Calculated properties

Cd4SSe2Te [I-4m2]; TPSS; calculated band gap Eg 0.00 eV